Computed values

Task: estimate the optB88-vdW//rev-vdW-DF2 result for the TaSi$_{2}$(10$\bar{1}$2) surface [P6$_{4}$22] (outer planes as cut: TaSi/Ta/TaSi/Si at depths of 0.0/0.5/0.9/1.3 Å) (remark: not checked against measurements).
Answer: surface energy (at mid-range chemical potentials) 2.8 J m⁻²

Task: estimate the ωB97X-D3(BJ) result for gaseous Si(NMe2)2(NEtMe) (name: bis(dimethylamido)(ethylmethylamido)silicon).
Answer: Si Hirshfeld charge 0.30 e, Hirshfeld charge on each NMe2 ligand -0.09 e, NMeEt ligand charge (Hirshfeld) -0.10 e, integrated spin density on the Si atom (Hirshfeld partitioning) 0.63, Hirshfeld spin on each dimethylamide ligand 0.14 and Hirshfeld spin population (N$_{α}$ − N$_{β}$) of the N(Et)Me group 0.12

Task: estimate the r2SCAN+rVV10 on rescaled rev-vdW-DF2 geometries result for Ta-substituted CoAl(110) (one Al replaced in the terminating Al/Co plane) (remark: the same calculation in rev-vdW-DF2 missed its lab check on pure metals; the slab may have a lower magnetic state).
Answer: E$_{f}$(Ta_Al) with respect to solid Ta and Al 0.65 eV and seg. energy (ref. like site at depth 4.1 Å, negative favors this site) -0.25 eV

Task: estimate the HSE06 on r2SCAN geometries result for a Zn atom (bonded to 4 O; 3.96 Å from the defect) at an O vacancy holding one H (charge -1; as H on metal; the missing O was bonded to 2 Ga and 1 Zn; nearest metals Ga at 1.6 Å, Ga at 1.7 Å, Zn at 2.1 Å, Zn at 2.6 Å and Zn at 3.5 Å) in Ga-Zn-O in the amorphous phase (Ga:Zn at. ratio 1:2) (remark: such values missed their lab check; a learned potential made the glass; metals trap two of the electrons, and in HSE06 such forms are almost never as stable as charge +1).
Answer: C_Q(⁶⁷Zn) 33.7 MHz

Q: What does r2SCAN on HSE06 geometries give for Y on In's site in bixbyite In2O3 [Ia-3] (charge +1, spin 1/2, on the In site with 6 O at a mean 2.19 Å, about C2 symmetry, nucleus: In with 6 O at 2.12 to 2.26 Å, 2.26 Å from the atom with the most spin, mean of 2 alike)?
A: The indium-115 quadrupole coupling constant eQV_zz/h is 155 MHz and the spin-up minus spin-down electron count in the atom's Voronoi cell is -0.004 electrons.

Q: What does scalar-relativistic MP2 give for an isolated system of one neutral palladium atom and one neutral silver atom (lowest electronic state found, head-on collision, by centre-of-mass energy) (remark: not checked against measurements)?
A: The distance of closest approach r$_{0}$ at E = 3 eV is 1.915 Å, the distance of closest approach r$_{0}$ at E = 10 eV is 1.697 Å and the distance of closest approach r$_{0}$ at E = 100 eV is 1.193 Å.

Q: What does transition-state theory on PBE0-D3(BJ) give for the gas-phase reaction Mo(NEtMe)5 → MoH(NEtMe)4 + MeN=CHMe (remark: not checked against measurements)?
A: The log10 k$_{uni}$ (s⁻¹) in the high-pressure limit at 200 °C is -2.0, the log10 k$_{uni}$ (s⁻¹) in the high-pressure limit at 300 °C is 0.6 and the log10 k$_{uni}$ (s⁻¹) in the high-pressure limit at 400 °C is 2.5.

Task: estimate the r2SCAN+rVV10 result for an antiparallel bilayer of GaSe with its upper layer shifted 7/12 of the cell's long diagonal from AbbA AccA stacking (sites lettered from the bottom, anions in capitals, AbbA BaaB is at 1/3) (remark: not checked against measurements).
Answer: energy relative to AbbA BaaB stacking 9.58 meV per unit cell and interlayer distance between facing atomic planes 3.365 Å

Q: What does scalar-relativistic LDA give for an isolated system of one neutral titanium atom and one neutral strontium atom (lowest electronic state found, relative to the separate atoms) (remark: not checked against measurements)?
A: The interaction energy ΔE$_{int}$ at 0.6 Å is 829.4 eV, the interaction energy ΔE$_{int}$ at 0.7 Å is 505.6 eV, the interaction energy ΔE$_{int}$ at 0.8 Å is 314.0 eV, the interaction energy ΔE$_{int}$ at 0.9 Å is 195.5 eV, the interaction energy ΔE$_{int}$ at 1 Å is 125.7 eV and the interaction energy ΔE$_{int}$ at 1.1 Å is 81.61 eV.

Task: estimate the GGA-PBEsol result for a cluster of 5 copper atoms on the (100) face of silicon (2×1 reconstruction), with one OH and one H coadsorbed on every dimer and all OH lined up on one side of the row (unreacted with the surface) (remark: the same calculation in r2SCAN+rVV10 missed its lab check; an atom lies within the surface; rests on an intact structure that is metastable against reacting with the surface; the flat form isn't level).
Answer: energy of the heaped or upright form less the flat-lying form -0.25 eV

Q: What does transition-state theory on rev-vdW-DF2//r2SCAN+rVV10 give for the reaction [C4H10O3P]* + Mo(PhEt)2 → [C4H10O3P]Mo(PhEt)* + PhEt (Mo(PhEt)2 = bis(ethylbenzene)molybdenum) at a full inhibitor layer of butylphosphonic acid (bound by BuPO3H2 → PC4H10O3* + ½ H2; 5.6 per nm²) on TiN (100), bare (1.78 nm² cell, gas at 10 Pa) (remark: not checked against measurements; from a constrained structure, not a true saddle; the final products' energy is unknown; with estimated vibrations)?
A: The lg(r$_{net}$ / s⁻¹) per site, competing pathways excluded, T = 150 °C is -101.8, the lg(r$_{net}$ / s⁻¹) per site, competing pathways excluded, T = 250 °C is -82.7 and the lg(r$_{net}$ / s⁻¹) per site, competing pathways excluded, T = 350 °C is -69.7.

Q: What does r2SCAN+rVV10 on rescaled rev-vdW-DF2 geometries give for Ge in place of one Ta atom 2.2 Å below the Ta(110) surface (remark: the same calculation in rev-vdW-DF2 missed its lab check on pure metals)?
A: The E$_{f}$(Ge_Ta) with respect to solid Ge and Ta is -0.14 eV and the seg. energy (ref. like site at depth 4.6 Å, negative favors this site) is 0.36 eV.

Task: estimate the r2SCAN+rVV10 result for V_Se–W_Se vacancy–substitution complex, coplanar, in isolated monolayer 2H-WSe$_{2}$ (remark: such values missed their lab check).
Answer: E(-/0) - E$_{VBM}$ 1.41 eV, E$_{CBM}$ - E(-/0) 0.29 eV and CTL (0/-1) w.r.t. vacuum -3.93 eV

Task: estimate the RPBE//r2SCAN+rVV10 result for the reaction BH2* + H* → BH* + H2(g) (elimination from an adsorbed fragment; the group's H leaves with the other site's H) at the two atoms of one dimer (Ge-BH2 and Ge-H) on otherwise H-saturated Si(001)(2×1) (2.36 nm² cell) (remark: not checked against measurements; other bonds change too; the initial surface has a lower form; the surface rearranged as it relaxed).
Answer: reaction energy with products at infinite separation 0.98 eV and reaction energy with products still adsorbed 1.00 eV

Q: What does r2SCAN (VASP) give for Fe interstitial at the (111) intrinsic stacking fault in Ge [Fd$\bar{3}$m] (charge 0)?
A: The Q$_{Bader}$(Fe), lowest-energy fault site is 0.2 e, the closest iron–germanium contact at the energetically preferred site inside the fault is 2.285 Å, the net atomic charge of Fe from Bader analysis, far from the fault is 0.3 e, the shortest nearest-neighbour distance d(Fe–Ge) at a site remote from the fault is 2.483 Å and the relaxation volume far from the fault is 5.2 Å^3.

Task: estimate the r2SCAN+rVV10 result for rutile-type TiO$_{2}$ with 2 Ce substituted for Ti per 8 formula units (one quasi-random cell, stress-free, space group P1) (remark: not checked against measurements; the rutile cell is partly reconstructed).
Answer: O-projected weight of the valence band edge 0.95 and Ce-projected weight of the conduction band edge 0.96

Task: estimate the r2SCAN+rVV10 result for HI on a (2×2)-O overlayer at fcc hollows on Ir(111), θ_O = 1/4 ML (coverage 0.98 per nm², intact) (remark: not checked against measurements; at best metastable, as a reacted form is lower in r2SCAN+rVV10).
Answer: energy of adsorption, negative when adsorption is favorable -1.02 eV

Task: estimate the B2GP-PLYP-D3(BJ)//ωB97X-D3(BJ) result for gaseous Ru(allyl) (name: (allyl)ruthenium) (remark: not checked against measurements; a ground state's spin is unsure; lacks the spin-orbit correction; not a one-electron transition, so may not be a spectrum's first strong band).
Answer: VDE (anion) 0.33 eV

Task: estimate the DFT-LDA result for Mn at the Σ5 (210)[001] symmetric tilt grain boundary in fcc Rh (substituting for Rh, 6.19 solute atoms per nm²).
Answer: Mn solute magnetic moment 3.62 μB

Q: What does PBEsol on r2SCAN+rVV10 geometries give for a substrate-free ultrathin film of anatase-type TiO$_{2}$ (parent space group I41/amd, (101) orientation, 4 cation layers) (2×1 cell, with 4 H2O taken up on each face per 39 Å² cell) (remark: the same calculation in r2SCAN+rVV10 missed its lab check)?
A: The surface energy (mean of both faces, relative to the crystal and free H2O at 0 K) is -0.8 J m⁻² and the E$_{ads}$ per H$_{2}$O on the clean slab (negative if exothermic) is -0.840 eV.

Q: What does r2SCAN + spin-orbit coupling give for Cs5Hg19 [I4/m] (r2SCAN structure)?
A: The average Fermi velocity is 4.06 ×10⁵ m/s.

Task: estimate the RPBE result for D022 VNi$_{3}$ [I4/mmm] (remark: not checked against measurements).
Answer: electron-phonon coupling constant λ 0.193, λ$_{tr}$ (∥ a) 0.210, transport electron-phonon coupling strength λ$_{tr}$ for current along c 0.193 and logarithmic average phonon frequency ω$_{log}$ 23.1 meV

Q: What does HSE give for N on O's site in amorphous InGaZnO4 (cooled at 3 K/ps) (mean over 3 sites with 3 In + 1 Zn around the defect's anion, Fermi level at the conduction band minimum, against ½N2 and ½O2) (remark: a learned potential made the glass; not checked against measurements, and a related check on crystals missed)?
A: The defect formation energy E^f[X^q] for q = -1 is 4.12 eV.

Q: What does B2GP-PLYP-D3(BJ)//ωB97X-D3(BJ) give for the gas-phase dissociative ionization e⁻ + BH(OH) → B(OH) + H⁺ + 2 e⁻ (remark: not checked against measurements)?
A: The thermochemical reaction threshold ΔE(0 K) is 15.97 eV.